| compound | space group | system | functional | remark | result |
|---|---|---|---|---|---|
| Sc₄BiSb₃Te₄ | I4mm, no. 107 | - | r2SCAN+SOC | - | formation energy per atom -0.91 eV per atom |
| SrInZn₂Ga | Imm2, no. 44 | - | WC | - | density of electronic states g(E) within roughly 0.2 eV on either side of the Fermi level 0.348 states/eV per atom |
| CO₂ (carbon dioxide) | R3̄m, no. 166 | under 6 GPa | HSE06+D3 | - | computed energy band gap 8.76 eV |
| TiAuAl | F-43m | - | r2SCAN | - | formation energy per atom -0.52 eV per atom |
| Ba2CuAgCd2S5 | Cm | +2.25% biaxial strain in the (001) plane | evGW0@PBEsol | - | computed direct band gap 1.650 eV |
| Cu₂Ga₂SeTe₃ | C2, no. 5 | (001) biaxial strain, ε∥ = -3.6%, ε⊥ = 0 | PBEsol | - | strain energy Es 30.48 meV/atom; average in-plane stress (tensile positive) -5.791 GPa |
| MnNi₅P | P4/mmm, no. 123 | - | HSE06 | doubtful | volume 11.7 Å³/atom |
| Mg₂CdZnO₄ | R3m, no. 160 | - | MACE-MPA-0 (machine-learned potential) | - | elastic tensor component C44 59.52 GPa; Poisson's ratio (Voigt–Reuss–Hill average) 0.301; longitudinal sound velocity vl (polycrystalline) 6.549 km/s; polycrystalline transverse sound velocity 3.493 km/s; θD from elastic constants 526.5 K |
| HfNiTi2Si4 | Pm | - | r2SCAN | - | volume 15.2 Å³/atom |
| Tl3InH4S4 | P1 | - | HSE06+D3(BJ) | - | computed energy band gap 1.59 eV |
| MgCdSe2 | Cm | at 1 GPa | evGW@r2SCAN | - | computed direct band gap 3.208 eV |
| HfZrIn | P4/nmm, no. 129 | (110) biaxial strain, ε = -2.4% | PET-OMat-S (machine-learned potential) | - | strain energy Es 18.95 meV/atom; average in-plane stress (tensile positive) -5.669 GPa |